First-principles data

| crystal | case | theory | remark | result |
|---|---|---|---|---|
| reaction MoCl* → Mo* + Cl* on Si-terminated tetragonal MoSi2(112) precovered with 7.3 Si per nm² | 1.24 nm² of surface per periodic cell | harmonic transition-state theory on r²SCAN+rVV10//rev-vdW-DF2 | the same calculation in rev-vdW-DF2 missed its lab check on clean surfaces' barriers; the surface itself rearranges; the layer rearranges into a lower form than its reference; the saddle has no imaginary mode on a rigid slab; the layer rearranges into a higher form than its reference, and a lower one may exist; the search may have missed a lower arrangement of the layer; the products may have a lower form, or attract | log10 of the reverse rate constant in s⁻¹ at 300 °C, per site at unit coverages 10.0 |
| conversion of surface-bound RuOF$_{4}$ and AlH$_{2}$ into surface-bound RuOF$_{3}$ and AlH$_{2}$F on Ru(0001) | - | harmonic transition-state theory on RPBE//rev-vdW-DF2 | further bonds break past the saddle | log10 of the reverse rate constant in s⁻¹ at 300 °C, per site at unit coverages -9.7 |
| TaI$_{4}$(ads) → TaI$_{3}$(ads) + I(ads) on Si-terminated TaSi$_{2}$(10$\bar{1}$2) | - | harmonic transition-state theory on optB88-vdW//rev-vdW-DF2 | the same calculation in rev-vdW-DF2 missed its lab check on barriers; the surface itself rearranges | log10 of the reverse rate constant in s⁻¹ at 300 °C, per site at unit coverages 7.4 |
| dissociation of adsorbed SiCH3 into adsorbed CH3 and Si on C-precovered Mo(110) (12.5 C atoms per nm²) | 1.12 nm² cell | harmonic transition-state theory on RPBE//rev-vdW-DF2 | the surface itself rearranges; the layer rearranges into a lower form than its reference; an adsorbed state may be short-lived; the layer has a lower arrangement that the search missed; the barrier may be too high, as the path starts above the reactants' lowest state; counts from the reactant's rearranged layer; the top may be too high, as its layer is in a higher form than the reactant's; may include a further rebuilding of the surface; the barrier may be too low, as DFT didn't follow the whole path | log10 of the reverse rate constant in s⁻¹ at 300 °C, per site at unit coverages -10.0 |
| scission of surface-bound Co(CO)(NO) into surface-bound Co(CO) and NO on the Co/Si termination of CoSi(100) | - | harmonic transition-state theory on r²SCAN+rVV10//rev-vdW-DF2 | the same calculation in rev-vdW-DF2 missed its lab check on barriers; the energy of spin polarization is rev-vdW-DF2's; an earlier saddle may be higher; the slab's lower magnetic state isn't used | log10 of the reverse rate constant in s⁻¹ at 300 °C, per site at unit coverages 10.7 |
| the reaction TiCl4* + Si* → TiCl3* + SiCl* on Si-terminated C49-TiSi2(021) (axes a < c < b) | - | harmonic transition-state theory on r²SCAN+rVV10//rev-vdW-DF2 | the same calculation in rev-vdW-DF2 missed its lab check on barriers; the surface itself rearranges; the barrier may be too low, as DFT didn't follow the whole path; DFT didn't follow the whole path | log10 of the reverse rate constant in s⁻¹ at 300 °C, per site at unit coverages -1.4 |
| the reaction cyclo[C(CH3)(SiCl)CHCHCHCH]* → (MeCp)* + SiCl* on Si-terminated PtSi(011) (axes b < a < c) | - | harmonic transition-state theory on rev-vdW-DF2 | this method missed its lab check on barriers; no saddle, as the path falls straight to the products | log10 of the reverse rate constant in s⁻¹ at 300 °C, per site at unit coverages 7.0 |
| Al(CH$_{3}$CH(CH$_{2}$)CH$_{3}$)3Cl* + Rh(CO)$_{2}$* → Al(CH$_{3}$CH(CH$_{2}$)CH$_{3}$)2Cl* + Rh(CH$_{3}$CH(CH$_{2}$)CH$_{3}$)(CO)$_{2}$* on the Al/Rh-terminated RhAl(110) surface | - | harmonic transition-state theory on optB88-vdW//rev-vdW-DF2 | the same calculation in rev-vdW-DF2 missed its lab check on barriers; an adsorbate has partly split | log10 of the reverse rate constant in s⁻¹ at 300 °C, per site at unit coverages 1.0 |
| surface reaction SiH$_{2}$Cl_ads → SiHCl_ads + H_ads on single-crystal Rh(211) | - | harmonic transition-state theory on RPBE//rev-vdW-DF2 | - | log10 of the reverse rate constant in s⁻¹ at 300 °C, per site at unit coverages 10.1 |
| the reaction Al(C2H5)2* + TiCpCl3* → Al(C2H5)2Cl* + TiCpCl2* on Al-terminated γ-TiAl(110) | - | harmonic transition-state theory on r²SCAN+rVV10//rev-vdW-DF2 | the same calculation in rev-vdW-DF2 missed its lab check on barriers; the energy of spin polarization is rev-vdW-DF2's; the program warned about an electronic state; only an estimate, as no saddle converged; the slab's lower magnetic state isn't used; a reactant or product has no intact minimum | log10 of the reverse rate constant in s⁻¹ at 300 °C, per site at unit coverages -1.6 |
| the reaction cyclo[BBB]* → BBB* on Ir(111) | - | harmonic transition-state theory on rev-vdW-DF2 | this method missed its lab check on barriers; no saddle, as the path falls straight to the products; a reactant or product has no intact minimum | log10(k_−1/s⁻¹), reverse step, T = 300 °C 3.3 |
| HBr* dissociation to Br* and H* on the Al-terminated Al$_{3}$Ta(110) surface | - | harmonic transition-state theory on RPBE//rev-vdW-DF2 | a lower minimum than the products' lies just after the saddle | log10 of the reverse rate constant in s⁻¹ at 300 °C, per site at unit coverages 1.4 |